r2SCAN+rVV10 predicts that the reaction HfCl4 → HfCl3* + Cl* (opening one of the surface's Si-O bonds) on α-cristobalite SiO2(101) with 4.9 OCH3 per nm² (1.63 nm² cell) (remark: this method missed its lab check on barriers; a higher saddle may lie on the way) has an Ea from the adsorbed state of 1.74 eV and a TS energy relative to separated reactants of 0.68 eV. optB88-vdW//r2SCAN+rVV10 gives the reaction C2H5S* → C2H4 + SH* at a full inhibitor layer of diethyl disulfide (bound by Et2S2 → 2 C2H5S*; 2.5 per nm²) on bare Ru(0001) surface (supercell area of 1.57 nm²) (remark: r2SCAN+rVV10 missed its lab check on layers' densities and losses; a higher saddle may lie on the way; the saddle may be that of another motion) a barrier height of 1.49 eV. r2SCAN+rVV10 gives the reaction O-H* + Ru(cymene)(chd) → O-Ru(chd)(cymene·H)* (Ru(cymene)(chd) = (1,3-cyclohexadiene)(p-cymene)ruthenium) on hydroxylated monoclinic ZrO2(-111), with 4.5 bridging OH per nm² (1.33 nm² cell) (remark: this method missed its lab check on barriers; a lower path may exist) an Ea from the adsorbed state of 1.72 eV and a TS energy relative to separated reactants of 0.53 eV. rev-vdW-DF2//r2SCAN+rVV10 gives the reaction N-H* + Mn(EtCp)2 → N-Mn(EtCp)* + EtCpH (Mn(EtCp)2 = bis(ethylcyclopentadienyl)manganese) on a-Si3N4 with 4.3 NH2/nm² and 4.3 NH/nm² (supercell area of 1.16 nm²) (remark: r2SCAN+rVV10 missed its lab check on barriers; crowded by its periodic images; includes a change of spin, on which the methods differ by about 1 eV; its edge-sharing tetrahedra may be unusually reactive; one patch of a glass that a learned potential made; the slab has a lower form) an Ea from the adsorbed state of 1.75 eV. rev-vdW-DF2//r2SCAN+rVV10 predicts that the reaction O-H* + Mo(C6H6)2 → O-Mo(C6H6)(C6H6·H)* on a-MoO3 surface (4.1 OH nm⁻²) representing the native oxide of molybdenum (supercell area of 1.46 nm²) (remark: r2SCAN+rVV10 missed its lab check on barriers; a higher saddle may lie on the way; a lower path may exist; a structure isn't fully relaxed; an unconfirmed saddle; one patch of a glass that a learned potential made) has an Ea from the adsorbed state of 1.19 eV and a TS energy relative to separated reactants of -0.86 eV. ωB97M-V//r2SCAN+rVV10 predicts that the reaction O-H* + SiH3Cl → O-SiH3* + HCl on OH-terminated amorphous HfO2 (6.7 OH nm⁻²) (supercell area of 1.19 nm²) (remark: r2SCAN+rVV10 missed its lab check on barriers; a lower path may exist; one patch of a glass that a learned potential made; other bonds change too) has an Ea from the adsorbed state of 0.91 eV and a TS energy relative to separated reactants of 0.29 eV. RPBE//r2SCAN+rVV10 predicts that the reaction HfCp2Me2 → C12H15Hf* + H* (by C-H scission; HfCp2Me2 = bis(cyclopentadienyl)dimethylhafnium) on bare Co(0001) surface (supercell area of 0.84 nm²) (remark: r2SCAN+rVV10 missed its lab check on barriers; crowded by its periodic images) has an Ea from the adsorbed state of 1.72 eV and a TS energy relative to separated reactants of 2.24 eV. optB88-vdW//r2SCAN+rVV10 predicts that the reaction [C4H9S]* + AlEt3 → Et* + [C4H9S]AlEt2 (AlEt3 = triethylaluminium) at a full inhibitor layer of butanethiol (bound by BuSH → C4H9S* + ½ H2; 6.1 per nm²) on bare Cu(111) surface (supercell area of 1.48 nm²) (remark: not checked against measurements; a higher saddle may lie on the way; a surface atom is drawn up, over an unknown barrier; an inhibitor lifts off the surface, over an unknown barrier; an unconfirmed saddle) has an Ea from the adsorbed state of 1.78 eV. optB88-vdW//r2SCAN+rVV10 gives the reaction O-H* + Ru(cymene)(chd) → O-Ru(chd)(cymene·H)* (Ru(cymene)(chd) = (1,3-cyclohexadiene)(p-cymene)ruthenium) on OH-terminated amorphous Ta2O5 (4.7 OH nm⁻²) (supercell area of 1.27 nm²) (remark: r2SCAN+rVV10 missed its lab check on barriers; a lower path may exist; one patch of a glass that a learned potential made; the slab has a lower form) an Ea from the adsorbed state of 1.42 eV and a TS energy relative to separated reactants of -0.21 eV. r2SCAN+rVV10 predicts that the reaction Cl* + PH2(tBu) → H* + PH(tBu)Cl (PH2(tBu) = (tert-butyl)phosphine) on Cl/Si0.5Ge0.5(100)-(2×1) (two Cl per dimer, one on each atom) (supercell area of 1.22 nm²) (remark: this method missed its lab check on barriers; a lower path may exist; a lower, reacted state exists; one random arrangement of the alloy) has an Ea from the adsorbed state of 2.18 eV. optB88-vdW//r2SCAN+rVV10 predicts that the reaction O-H* + RuO4 → O-RuO3(OH)* on OH-terminated amorphous Al2O3 (7.2 OH nm⁻²) (supercell area of 1.11 nm²) (remark: r2SCAN+rVV10 missed its lab check on barriers; includes a surface proton's move; one patch of a glass that a learned potential made; the slab has a lower form) has an Ea from the adsorbed state of 1.47 eV. RPBE//r2SCAN+rVV10 predicts that the reaction C4H9S* → C4H9* + S* at a full inhibitor layer of butanethiol (bound by BuSH → C4H9S* + H*; 2.5 per nm²) on pristine TiC(100) (supercell area of 1.21 nm²) (remark: r2SCAN+rVV10 missed its lab check on layers' densities and losses) has a barrier height of 0.76 eV. HSE06-D3(BJ)//r2SCAN+rVV10 gives the reaction Si-H* + MoO2(acac)2 → Si-MoO2(acac)* + Hacac (MoO2(acac)2 = bis(acetylacetonato)dioxomolybdenum) on 2×1-reconstructed Si(100) with both atoms of each dimer terminated by one H apiece (supercell area of 2.36 nm²) (remark: r2SCAN+rVV10 missed its lab check on barriers) an Ea from the adsorbed state of 2.17 eV and a TS energy relative to separated reactants of 1.15 eV. r2SCAN+rVV10 gives the reaction [C2H5O]* + MoCl5 → Cl* + [C2H5O]MoCl4 at a full inhibitor layer of ethanol (bound by EtOH → C2H5O* + H*; 5.1 per nm²) on bare C54-TiSi2(001) (1.57 nm² cell) (remark: not checked against measurements; an unconfirmed saddle; the adsorbed precursor is ionized, so this holds only at about one per cell; the slab has a lower form) an Ea from the adsorbed state of 0.82 eV. RPBE//r2SCAN+rVV10 gives the reaction C4H3S* + H2 → thiophene + H* at a full inhibitor layer of thiophene (bound by thiophene → C4H3S* + ½ H2; 3.9 per nm²) on pristine TiN(100) (supercell area of 1.78 nm²) (remark: r2SCAN+rVV10 missed its lab check on layers' densities and losses) an Ea from the adsorbed state of 0.76 eV, a TS energy relative to separated reactants of 0.76 eV and an energy change of reaction from isolated reactants to adsorbed products of 0.51 eV. r2SCAN+rVV10 gives the reaction Ru(EtCp)2 → Ru(EtCp)* + EtCp* (Ru(EtCp)2 = bis(ethylcyclopentadienyl)ruthenium) on bare Ir(111) surface (supercell area of 1.02 nm²) (remark: this method missed its lab check on barriers; a higher saddle may lie on the way; crowded by its periodic images; the adsorbed molecule has a nearly broken bond) an Ea from the adsorbed state of 0.57 eV.